When the gas-phase dissociative electron attachment e⁻ + FeH2 → FeH + H⁻ is calculated with ωB97M-V//ωB97X-D3(BJ) (remark: not checked against measurements), the thermochemical threshold energy at 0 K is 1.96 eV.

When the gas-phase dissociative electron attachment e⁻ + SiCl(OMe) → Si(OMe)⁻ + Cl is calculated with B2GP-PLYP-D3(BJ)//ωB97X-D3(BJ) (remark: not checked against measurements), the thermochemical threshold energy at 0 K is 4.20 eV.

When the gas-phase ion-pair formation e⁻ + Hf(SiH3)(OMe)3 → Hf(SiH3)(OMe)2⁺ + OCH3⁻ + e⁻ is calculated with B2GP-PLYP-D3(BJ)//ωB97X-D3(BJ) (remark: not checked against measurements), the thermochemical threshold energy at 0 K is 10.01 eV.

We ran ωB97M-V//ωB97X-D3(BJ) on the gas-phase dissociative ionization e⁻ + RuS → Ru⁺ + S + 2 e⁻ (remark: not checked against measurements; unsure, as CCSD(T) disagrees; includes a large, rough spin-orbit shift; an atom's spin-orbit lowering may be too small) and found that its thermochemical threshold energy at 0 K is 10.81 eV.

We ran ωB97M-V//ωB97X-D3(BJ) on O⁻ production by DEA to gas-phase SbO2F with SbOF as the neutral fragment (remark: not checked against measurements) and found that its thermochemical threshold energy at 0 K is 0.45 eV.

When the gas-phase dissociative ionization e⁻ + MeNO2 → CH2NO2 + H⁺ + 2 e⁻ (parent molecule: nitromethane) is calculated with CCSD(T)//ωB97X-D3(BJ), the thermochemical threshold energy at 0 K is 17.90 eV.

We ran r2SCAN-D4//ωB97X-D3(BJ) on the gas-phase DEA reaction Si(SiH3)F + e⁻ → Si(SiH3)⁻ + F (remark: not checked against measurements) and found that its thermochemical threshold energy at 0 K is 3.91 eV.

When the electron-induced heterolytic cleavage GaHFCl → GaHCl⁺ + F⁻ in the gas phase is calculated with CCSD(T)//ωB97X-D3(BJ) (remark: not checked against measurements), the thermochemical threshold energy at 0 K is 9.71 eV.

We ran r2SCAN-D4//ωB97X-D3(BJ) on the gas-phase dissociative ionization e⁻ + GeH3(vinyl) → GeH2(vinyl) + H⁺ + 2 e⁻ (remark: not checked against measurements) and found that its thermochemical threshold energy at 0 K is 16.97 eV.

When the gas-phase dissociative electron attachment e⁻ + Ru(acac)3 → Ru(acac)2⁻ + acac (acac: acetylacetonato) is calculated with ωB97M-V//ωB97X-D3(BJ) (remark: not checked against measurements), the thermochemical threshold energy at 0 K is 2.22 eV.

We ran B2GP-PLYP-D3(BJ)//ωB97X-D3(BJ) on the gas-phase dissociative electron attachment e⁻ + SiH3Ph → SiH2Ph + H⁻ (remark: not checked against measurements) and found that its thermochemical threshold energy at 0 K is 3.27 eV.

When the gas-phase dissociative electron attachment e⁻ + SnCl3(NC4H8) → SnCl3 + NC4H8⁻ (ligand: pyrrolidino) is calculated with B2GP-PLYP-D3(BJ)//ωB97X-D3(BJ) (remark: not checked against measurements), the thermochemical threshold energy at 0 K is 2.02 eV.

We ran r2SCAN-D4//ωB97X-D3(BJ) on the ionizing electron–V(OH)3 collision in the gas phase that yields the V(OH)2 cation, a neutral OH fragment and 2 free electrons (remark: not checked against measurements) and found that its thermochemical threshold energy at 0 K is 11.74 eV.

We ran B2GP-PLYP-D3(BJ)//ωB97X-D3(BJ) on the gas-phase dissociative electron attachment e⁻ + TiCl3(OMe) → TiCl3 + OCH3⁻ (remark: not checked against measurements) and found that its thermochemical threshold energy at 0 K is 2.79 eV.

We ran B2GP-PLYP-D3(BJ)//ωB97X-D3(BJ) on the gas-phase dissociative electron attachment e⁻ + MoF3Cl2 → MoF3Cl + Cl⁻ (remark: not checked against measurements) and found that its thermochemical threshold energy at 0 K is -1.00 eV.

We ran ωB97M-V//ωB97X-D3(BJ) on the gas-phase ion-pair formation e⁻ + Ir(Me-amd)(C2H4) → Ir(Me-amd)⁻ (rearranged) + C2H4⁺ + e⁻ (Me-amd: N,N'-dimethylacetamidinato) (remark: not checked against measurements; includes a large, rough spin-orbit shift) and found that its thermochemical threshold energy at 0 K is 11.97 eV.

When the gas-phase dissociative electron attachment e⁻ + InPhCl2 → InCl2⁻ + Ph is calculated with B2GP-PLYP-D3(BJ)//ωB97X-D3(BJ) (remark: not checked against measurements), the thermochemical threshold energy at 0 K is -0.16 eV.

When the gas-phase dissociative ionization e⁻ + Hf(NMe2)2(OMe) → Hf(NMe2)2⁺ + OCH3 + 2 e⁻ is calculated with r2SCAN-D4//ωB97X-D3(BJ) (remark: not checked against measurements), the thermochemical threshold energy at 0 K is 10.58 eV.

When the gas-phase DEA pathway of W(CO)2(N2) with W(CO)2⁻ as the ionic fragment and N2 as the neutral fragment is calculated with r2SCAN-D4//ωB97X-D3(BJ) (remark: not checked against measurements), the thermochemical threshold energy at 0 K is -0.02 eV.

We ran ωB97M-V//ωB97X-D3(BJ) on dissociative attachment of an electron to an isolated Sn(OH) molecule yielding OH⁻ and atomic Sn (remark: not checked against measurements; an atom's spin-orbit lowering may be too small) and found that its thermochemical threshold energy at 0 K is 2.01 eV.

When the gas-phase dissociative electron attachment e⁻ + TeMeBr → TeBr + CH3⁻ is calculated with PBE0-D3(BJ)//ωB97X-D3(BJ) (remark: not checked against measurements), the thermochemical threshold energy at 0 K is 2.25 eV.

We ran PBE0-D3(BJ)//ωB97X-D3(BJ) on the gas-phase dissociative ionization e⁻ + SiMe3(OEt) → SiMe2(OEt) + CH3⁺ + 2 e⁻ (remark: not checked against measurements) and found that its thermochemical threshold energy at 0 K is 13.82 eV.

When the gas-phase dissociative electron attachment e⁻ + ClNO → NO + Cl⁻ is calculated with CCSD(T)//ωB97X-D3(BJ) (remark: not checked against measurements), the thermochemical threshold energy at 0 K is -1.99 eV.

When electron-impact cracking of SiH2FI gas to SiH2F⁺ + I + 2e⁻ is calculated with r2SCAN-D4//ωB97X-D3(BJ) (remark: not checked against measurements), the thermochemical threshold energy at 0 K is 11.48 eV.